Simulation summary

formula & symmetry & system & theory & remark & result \\
\hline
YAu₂Si₂ & I4/mmm & single-crystalline, (100) top surface, I ∥ [010], specularity parameter p = 0 at all surfaces & r²SCAN + a Boltzmann size-effect model & not checked against measurements; its bulk resistivity comes from a calculation that missed its lab check & line resistivity at 295 K (5 nm CD, aspect ratio 1) 53.1 μΩ-cm; line resistivity at 295 K (10 nm CD, aspect ratio 1) 35.3 μΩ-cm; line resistivity at 295 K (20 nm CD, aspect ratio 1) 26.5 μΩ-cm \\
a-SiO₂ with an OH site density of 4.1 sites/nm² & - & bis(cyclopentadienyl)ruthenium adsorbed, 1.45 nm² supercell, gas pressure 10 Pa & transition-state theory on optB88-vdW//r²SCAN+rVV10 & not checked against measurements; one patch of a glass that a learned potential made; the slab has a lower form & log₁₀ of the equilibrium fractional surface coverage of the undissociated molecule at 250 °C, reactions excluded -2.5 \\
interstitial H at the coincidence interface of tetragonal MoSi2(110) with two sheets of graphene & - & solute density one per 0.71 nm², 4:13 coincidence cell, 13.9° rotation, graphene strained by 2.1% and 1.8% & r²SCAN+rVV10 & the same calculation in r2SCAN missed its lab check; an idealized interface, with no sites tried inside the graphene & Rice-Wang cohesion enhancement per segregant atom on the graphene fracture face (negative values indicate embrittlement) 1.35 eV; change in the work of separation per area (solute on the graphene fracture surface) 0.31 J/m² \\
amorphous mixed oxide of indium, gallium and zinc in the atomic proportions 2:1:2 & - & Zn atom (bonded to 4 O; 3.50 Å from the defect) at interstitial H (charge -1; as H on metal; nearest metals In at 1.9 Å, In at 2.0 Å, Zn at 3.1 Å, Zn at 3.3 Å and Zn at 3.5 Å) & r²SCAN & not checked against measurements; a learned potential made the glass; usually not the lowest form at this charge; includes a lasting rearrangement of the glass; without the cell's charged background, about 0.2 eV higher per unit of positive charge; with the core hole its sign may differ & Zn 1s XPS binding energy shift (initial-state approximation) referenced to the mean of all Zn sites in the defect-free film -0.63 eV; initial-state Zn 1s core-level binding energy shift relative to the same atom in the defect-free structure -0.07 eV \\
wurtzite GaN & - & F(N), charge +1, spin 1/2, about Cs symmetry, nucleus: Ga with 3 N at 1.90 to 1.91 Å and 1 F at 2.07 Å, 3.44 Å from the atom with the most spin, mean of 2 alike & r²SCAN on HSE06 geometries & this charge is never the stable one; the isotropic part lacks core polarization; in a test radical the isotropic part was over 25% off the all-electron value & ⁶⁹Ga isotropic hyperfine coupling 69.6 MHz; Ga-69 dipolar hyperfine constant A_dip (A∥ = A_iso + 2A_dip) 8.28 MHz \\
amorphous mixed oxide of indium, gallium and zinc in the atomic proportions 4:2:3 & - & O atom (bonded to 1 In and 2 Zn; 3.44 Å from the defect) at interstitial H (charge -1; as H on metal; nearest metals Ga at 1.8 Å, In at 1.8 Å, Zn at 2.5 Å, In at 2.8 Å and Ga at 2.8 Å) & r²SCAN & such values missed their lab check; a learned potential made the glass; usually not the lowest form at this charge & ¹⁷O quadrupolar coupling constant C_Q 4.54 MHz; EFG asymmetry parameter η 0.34 \\
C & Fd-3m & recoiling C atom, bonded to 4 C, 184-atom cell at 0 K, kicked along [-1 -0.32 -0.49], 54° from pointing at a bonded neighbour, on a line that passes 0.4 Å from the C atom 2.9 Å ahead, one trajectory after a recoil of 42.8 eV & r²SCAN molecular dynamics & - & PKA kinetic energy at t = 2.15 fs 37.42 eV; PKA kinetic energy at t = 3.47 fs 32.23 eV; PKA kinetic energy at t = 4.88 fs 27.79 eV; PKA kinetic energy at t = 7.48 fs 20.17 eV; PKA kinetic energy at t = 11.21 fs 4.42 eV; PKA kinetic energy at t = 15.86 fs 1.55 eV \\
rupture of the Si–N linkage of Si(NH₂)F₂–NHSiH₃ (a molecular model of silicon nitride) by HF and H₃O⁺ acting together in water & - & associative reaction path, 1 M etchant as a preformed complex, 3 added explicit waters & ωB97M-V/SMD//B3LYP-D4 & this method missed its lab check; probably overstates the barrier, as another protonated group would leave first; ωB97M-V's Si-N barriers are far below those from measured etch rates & gas-phase electronic component of the free-energy barrier at 25 °C 86.0 kJ/mol; continuum solvation correction ΔΔG_solv to the free-energy barrier at 25 °C -27.6 kJ/mol; ΔZPVE term in ΔG‡ (25 °C) -7.2 kJ/mol; finite-temperature enthalpy correction to the Gibbs free energy barrier (without ZPVE) at 25 °C 0.0 kJ/mol; entropic contribution (−TΔS‡) to the Gibbs free energy of activation at 25 °C -1.1 kJ/mol \\
gaseous trimethylaluminium dimer (Al2Me6) & - & C atom (bonded to 3 H and Al; one of 4 alike), free molecule & HSE06 ΔSCF on r²SCAN+rVV10 geometries & its lab check passed, but lacked some of these elements & C 1s binding energy (referenced to the vacuum level, calibrated to one measured line) 289.23 eV; C 1s binding energy shift relative to C bonded to 4 H in gas-phase CH₄ -1.61 eV \\
gaseous MgMe(NH2) & - & name: amido(methyl)magnesium & PBE0-D3(BJ)//ωB97X-D3(BJ) & not checked against measurements & vertical IP 8.50 eV; adiabatic IP 8.28 eV \\
first intermediate in the wet etching of silicon nitride by HF₂⁻(aq), modeled as Si-N bond breaking in the Si(NH₂)₂F-NHSiH₃ cluster & - & 2 further explicit waters, etchant at 1 mol/L, associative path; at this point: adduct & B3LYP-D4/C-PCM & - & interatomic distance r(Si-N) for the bond to the departing group 1.747 Å \\
a free-standing (101) film of 8 cation layers cut from polar orthorhombic (Pca21) Hf0.5Zr0.5O2 & - & polar axis c, Hf and Zr in alternate planes, with 1 × (NH2⁻ added on the positive face and H⁺ added on the negative face) per 37 Å² cell & r²SCAN+rVV10 & not checked against measurements & avg. bond length (cation layer no. 7 from the +P surface) 2.134 Å; avg. bond length (cation layer no. 8 from the +P surface) 2.071 Å \\
amorphous mixed oxide of indium, gallium and zinc in the atomic proportions 1:3:2 & - & O atom (bonded to 1 In, 1 Ga and 1 Zn; 2.92 Å from the defect) at an O vacancy (charge +2; the missing O was bonded to 2 In, 1 Ga and 1 Zn; nearest metals In at 2.1 Å, Ga at 2.2 Å, Zn at 2.5 Å, Zn at 3.6 Å and In at 3.6 Å) & LAK on r²SCAN geometries & such values missed their lab check; a learned potential made the glass & ¹⁷O quadrupolar coupling constant C_Q 3.50 MHz \\
hydrogen-doped P6₃mc ZnO with 2.08% substitution on the oxygen sublattice (8.8×10²⁰ dopant atoms/cm³) & - & periodically repeated neutral impurity with 3m point symmetry, at the pure host's r2SCAN lattice constants, SOC not included & HSE06 on r²SCAN geometries & not checked against measurements; another form is close in energy, and other methods may prefer it & EF − EC 0.885 eV \\
a Si dangling bond (backed by three Si) near the interface of SiO2 on Si(001) (model 3) & - & 0.8 Å into the Si from interface 2, total charge +1, reaction: Si-H + H in a bond of the channel → bare Si + H2 & r²SCAN + harmonic transition-state theory & one path at one site in one model; the H2 is bound to the site; only H's modes are counted; no tunnelling; the same calculation in HSE06 missed its lab check & reverse-rate isotope ratio, H over D, at T = 125 °C 2.2; reverse-rate isotope ratio, H over D, at T = 400 °C 2.0 \\
bare (100)-oriented MgO substrate & - & etch step Cl2(g) → Cl (on 1 Mg) + Cl (on 1 O) (Cl2 breaking its Cl-Cl bond), 1.41 nm² supercell & r²SCAN+rVV10 & not checked against measurements & reactant adsorption energy (negative if bound) -0.74 eV; E_rxn (product minus isolated reactants) -0.05 eV \\
bond-breaking step CH₂C(O)CHC(CH₂)O* → CH₂C(O)CHC(CH)O* + H* on oxygen-precovered ruthenium (0001), 3.9 O nm⁻² & - & 1.02 nm² surface supercell & harmonic transition-state theory on RPBE//rev-vdW-DF2 & the layer rearranges into a higher form than its reference, and a lower one may exist & log10 of the forward rate constant in s⁻¹ at 200 °C -0.3; log10 of the forward rate constant in s⁻¹ at 300 °C 2.1; log10 of the forward rate constant in s⁻¹ at 400 °C 3.8; log10 kb (s⁻¹ per site, unit coverages) at 300 °C 10.9 \\
copper–bismuth neutral-atom pair in isolation & - & lowest-lying state found, central collision (b = 0), energy in the centre-of-mass frame & scalar-relativistic PBE0 & not checked against measurements & closest-approach distance at 300 eV 0.915 Å; closest-approach distance at 1000 eV 0.675 Å; closest-approach distance at 3000 eV 0.4972 Å \\
reaction MoF6* + H* → MoF5* + HF* on Si-terminated tetragonal MoSi2(112) precovered with 7.3 H per nm² & - & 1.24 nm² surface supercell & optB88-vdW//rev-vdW-DF2 & the same calculation in rev-vdW-DF2 missed its lab check on clean surfaces' barriers; a lower path, on which other bonds change too, may exist; the clean surface's value is doubtful; it binds differently on the clean surface & ETS(covered) − ETS(clean), both relative to the gas phase 1.11 eV \\
an isolated pair of neutral Li and Cd atoms & - & lowest electronic state found, relative to the separate atoms & scalar-relativistic PBE0 & not checked against measurements & E_int at R = 1.4 Å 7.602 eV; E_int at R = 1.5 Å 5.554 eV; E_int at R = 1.6 Å 4.092 eV; E_int at R = 1.8 Å 2.269 eV; E_int at R = 2 Å 1.125 eV; E_int at R = 2.2 Å 0.460 eV \\
NiAl & Pm3̄m & Br bound to the Ni vacancy, Br adjacent to 8 Al and 6 Ni & r²SCAN & - & Br vibrational energy ħω (lowest of three modes, frozen host lattice) 16 meV; Br vibrational energy ħω (middle of three modes, frozen host lattice) 16 meV; highest Br vibrational frequency ħω in the rigid-lattice approximation 16 meV \\
Ti₂N & P4₂/mnm & Ta(Ti) & PBEsol on r²SCAN geometries & not checked against measurements & solution energy of Ta relative to bulk Ta and bulk Ti 0.66 eV \\
adsorbed CO on the O-terminated TiN(111) surface, where O fully occupies the next N layer and every third O carries one H & - & molecular adsorption, coverage 1.08 nm⁻² & vdW-DF2 & not checked against measurements; an idealized termination & ΔE_ads (negative means binding) -0.24 eV \\
OH on an initially clean (101̄0) surface of AlN & - & molecular adsorption, coverage 1.08 nm⁻² & RPBE-D3//r²SCAN+rVV10 & not checked against measurements & ΔE_ads (negative means binding) -3.26 eV \\